With r²SCAN, we obtain for NbNi2Zn (space group P63/mmc) a volume per atom of 13.3 Å^3/atom. Calculations on trigonal Al1 Ca1 Mg1 P1 Si1 (space group P3m1, no. 156) with a fit to the RPA's screening (on r2SCAN's bands) yield a screening parameter μ of 1.19 Å⁻¹. Calculations on orthorhombic niobium gallium carbide Nb3GaC (space group Cmcm, no. 63) with r²SCAN yield a volume per atom of 14.9 Å^3/atom. With r²SCAN, we obtain for rhombohedral nickel beryllium silicide Ni4Be3Si2 (space group R-3m, no. 166) a r2SCAN electron-phonon resistivity at 300 K in the lowest-resistivity direction of 9.31 uOhm cm, a r2SCAN electrical resistivity anisotropy ratio (max/min) of 1.36, a phonon-limited resistivity at 77 K from the Ziman formula (r2SCAN) of 0.87 uOhm cm, a phonon-limited temperature coefficient of resistivity α (r2SCAN, 300 K) of 0.432 % per K, a Drude relaxation time at 300 K (r2SCAN) of 17.3 fs and a r2SCAN plasma frequency of 5.26 eV. Calculations on BaSrBiAlO6 (space group F-43m) with r²SCAN yield a modulus of rigidity (G) of 96 GPa and a modulus of elasticity of 238 GPa. With r²SCAN, we obtain for tetragonal niobium arsenide Nb5As4 (space group I4/m, no. 87) a magnetic moment per atom of 0.00 μB/atom. Calculations on rhombohedral Ca7 O39 Si16 (space group R3, no. 146) with r²SCAN yield a magnetic moment per atom of 0.00 μB/atom. Calculations on Y3NS (space group C2/m) with PBEsol yield a compression modulus of 89 GPa. Calculations on monoclinic O4 Sb1 Y1(11-1) (space group P2/c, no. 13) with r²SCAN yield a surface energy σ of 0.96 J/m2. Calculations on the (001) surface of TaWSi4 (space group P4/nmm) with r²SCAN yield a surface energy σ of 2.28 J/m2. With r2SCAN+rVV10, we obtain for cubic barium gold arsenide Ba2AuAs (space group Fm-3m, no. 225) (temperature: 300) a lattice contribution to the c-axis thermal conductivity at 300 K from Boltzmann transport theory at the r2SCAN level of 1.01 W m⁻¹ K⁻¹. Calculations on trigonal C9 Ca1 N18 Na12 Sr2 (space group P-3m1, no. 164) with r2SCAN, of the electrons alone, at long wavelengths yield a birefringence Δn of 0.000 and a refraction index of 1.728. Calculations on CsNaSn2Sb2 (space group R3m) with derived from AMSET without the carriers' screening of phonons (r2SCAN's bands fitted to HSE06's, with spin-orbit coupling), and from the phonons' Boltzmann equation (r2SCAN+rVV10) yield an n-type zT_max at 600 K with κ_lat extrapolated from 300 K of 1.93. With r2SCAN with the gap of HSE06, with independent particles, we obtain for rhombohedral bismuth scandium chloride BiScCl6 (space group R3, no. 146) (gap: HSE06, wavelength: 193, period: 100, width: 30, height: 200) a film refractive index at 193 nm of 2.18 and an imaginary part of the film's refractive index at 193 nm of 1.17. With r²SCAN, we obtain for orthorhombic CaMg2Rh intermetallic (space group Pnma, no. 62) a compression modulus of 57 GPa. With r2SCAN+U, we obtain for Zn2Ni3O8 (space group P4332) a ρ of 5.56 g/cm³ and a formation energy ΔEcp relative to the most competing phases of 135 meV atom⁻¹. Calculations on orthorhombic Ag1 Na2 P1 S4 (space group Pmn2_1, no. 31) with revTPSS yield a ΔEf of -0.62 eV per atom. Calculations on SnGeTe2 (space group Cm) (wavelength: 2000) with HSE06 yield a 2000 nm refractive index calculated with the HSE06 hybrid functional of 5.91 and a birefringence Δn (λ = 2000 nm, HSE06 bands) of 0.336. With r²SCAN, we obtain for CsTi3GeBi4 (space group P6/mmm) a compression modulus of 28 GPa. With r²SCAN, we obtain for orthorhombic beryllium gallium oxide BeGa2O4 (space group Pnma, no. 62) a volume per atom of 9.0 Å^3/atom. With r²SCAN, we obtain for WRh2 (space group Immm) a magnetic moment per atom of 0.00 μB/atom. With r2SCAN+U, we obtain for orthorhombic rubidium copper mercury oxide Rb4Cu2HgO4 (space group Pmna, no. 53) a volume per atom of 22.8 Å^3/atom. With PBEsol, we obtain for tetragonal Ag1 P6 Pd2 Sb2 Si3(110) (space group I-42m, no. 121) a surface energy σ of 0.90 J/m2. With r²SCAN, we obtain for orthorhombic C3 Cr4 N1(102) (space group Fmm2, no. 42) (nonmagnetic calculation) a surface energy σ of 3.65 J/m2.